Calculated properties

Calculations on tetragonal WTiO4 (#109) ((001) biaxial strain, ε = +1.6%) with MVS (remark: doubtful: the average over energy may be far from the value at the Fermi level itself, and can even change the other way) yield an average DOS within approximately ±0.4 eV of the Fermi level of 0.483 states/eV per atom.
With HSE06 hybrid DFT, we obtain for rhombohedral K5AuP2 (#166) a formation energy per atom of -0.39 eV/atom.
Calculations on orthorhombic CaZrO3 (#62) (uniaxial strain ∥ [010]: +1.6%, transverse dimensions constant) with CAM-B3LYP yield a theoretical minimum vertical band gap of 8.862 eV and a median photon energy hν for optical transitions of 13.52 eV.
With r2SCAN meta-GGA, we obtain for rhombohedral WTeO6 (#148) a threshold energy for strong absorption (10 per micrometer) of 3.245 eV, a reflectivity at 589 nm of 19.00 %, a refractive index at 589 nm of 2.545, an extinction coefficient at 589 nm of 0.000, a refractive index at 193 nm of 1.272 and an extinction coefficient at 193 nm of 1.258.
Calculations on tetragonal V2FeIr9 (#123) with SevenNet-0 (machine-learned potential) (remark: not the ground state) yield a mean atomic volume of 14.0 Å^3/atom.
With HSE06 hybrid DFT, we obtain for tetragonal ZrVCu2Ga4 (#99) a formation energy per atom of -0.22 eV/atom.
Calculations on orthorhombic BaSrPbF6 (#44) (+1% [100] uniaxial strain) with HSE06 hybrid DFT yield a maximum distance from Sr to its first-shell neighbors of 2.578 Å and an avg. transverse strain ε_T of -0.308 %.
Calculations on trigonal Gd2Pd6In (#164) (-0.75% [0001] uniaxial strain) with DFT (PBEsol) yield a unit-cell edge length a of 5.677 Å, a unit-cell parameter c of 5.958 Å, a volumetric mass density of 10.66 g/cm^3, a mean nearest-neighbour (NN) spacing of 2.668 Å, a shortest bond length from Gd to its first coordination sphere of 2.949 Å and a maximum distance from Gd to its first-shell neighbors of 3.467 Å.